With r²SCAN-D4/SMD//B3LYP-D4, we obtain for the aqueous oxidation of the Si-Si bond of Si(BH3⁻)(SiH3)(OH)-SiH3 (a cluster model of silicon with boron) by H2O2 (microsolvated by 3 additional waters, 1 mol/L etchant, concerted oxidation) (remark: this method missed its lab check) a Gibbs energy barrier at 25 °C (largest rise from the reactants or any minimum reached first) of 70.8 kJ/mol and a log10 of the Eyring rate per bond in s⁻¹ (25 °C, 1 mol/L of etchant) of 0.4. Calculations on a Ru atom occupying a Si lattice site (RuSi) in 4H-SiC (Wyckoff 2b site, 4-fold coordinated by C, mean neighbour distance 1.89 Å) with r²SCAN with HSE06 band edges (remark: less sure for a partly filled d or f shell; a charge may not be stable; the host's gap may be too narrow) yield a transition level above valence band (+2/+1) of 0.29 eV and a transition level below conduction band (+2/+1) of 2.85 eV. With r²SCAN, we obtain for an O atom (bonded to 1 In and 3 Zn at 1.90 to 2.07 Å) in amorphous In-Ga-Zn-O (In:Ga:Zn = 1:1:2) (pristine, quenched model 4) (remark: such values missed their lab check; a learned potential made the glass) a quadrupole coupling C_Q of ¹⁷O of -3.51 MHz and a field-gradient asymmetry η of 0.69. With HSE06 on r²SCAN geometries, we obtain for an H atom (neighbours In at 1.87 Å (which has 5 O), In at 2.14 Å (4 O); nearest O at 2.56 and 2.77 Å) at an O vacancy holding one H (charge 0; as H on metal; the missing O was bonded to 3 In; nearest metals In at 2.1 Å, In at 2.1 Å, In at 3.1 Å, In at 3.7 Å and Ga at 3.7 Å) in amorphous In-Ga-Zn-O (In:Ga:Zn = 10:1:1) (remark: a learned potential made the glass; it may ionize in a larger cell; this form is never the stable one in HSE06) a net s spin on the atom (in its PAW sphere) of 0.002 electrons. With r²SCAN with half a core hole, we obtain for an O atom (neighbours Ga at 1.83 Å (which has 4 O), Ga at 2.06 Å (5 O), In at 2.07 Å (5 O)) in amorphous In-Ga-Zn-O (In:Ga:Zn = 3:1:1) (defect-free, melt-quenched sample 3, broadened by 1 eV, energy scale aligned to the experimental peak of ZnO) (remark: not checked against measurements; a learned potential made the glass) a peak cross-section of the O K-edge absorption (1st of 3 peaks) of 0.81 Mb, a peak cross-section of the O K-edge absorption (2nd of 3 peaks) of 1.11 Mb and a peak cross-section of the O K-edge absorption (3rd of 3 peaks) of 0.48 Mb. With PBE0-D3(BJ)//ωB97X-D3(BJ), we obtain for the gas-phase silylation reaction Nb(CH$_{3}$)$_{3}$Cl$_{2}$ + Si$_{2}$H$_{6}$ → Nb(SiH$_{3}$)(CH$_{3}$)$_{3}$Cl + SiH$_{3}$Cl (remark: not checked against measurements) an activation enthalpy at 298 K (from separated reactants, singlet path) of 152.2 kJ/mol. Calculations on Ge on Zn's site in zinc-blende ZnS (F-43m) (in its lowest form at each charge) with HSE06 (remark: not checked against measurements) yield a change in formation energy at a hydrostatic volume change of -1.5% (charge +1, Fermi level at the valence band top) of 72 meV and a change in formation energy at -2% biaxial strain in the (001) plane (charge +1, Fermi level at the valence band top) of 131 meV. Calculations on the aqueous cleavage of the Ge-S bond of Ge(OH)3-SGeH3 (a cluster model of sulfur-passivated germanium) by HF (3 additional explicit water molecules, 1 M etchant, associative mechanism) with PBE0-D3(BJ)/SMD//B3LYP-D4 (remark: this method missed its lab check) yield a Gibbs energy of the reactant complex relative to the separated reactants (25 °C) of 22.7 kJ/mol, a Gibbs energy of the first transition state relative to the separated reactants (Ge-F forms, 25 °C) of 68.5 kJ/mol, a Gibbs energy of the intermediate relative to the separated reactants (adduct, 25 °C) of 17.5 kJ/mol, a Gibbs energy of the second transition state relative to the separated reactants (Ge-S breaks and 2 H transfers, 25 °C) of 77.9 kJ/mol and a Gibbs energy of the product complex relative to the separated reactants (25 °C) of 34.8 kJ/mol.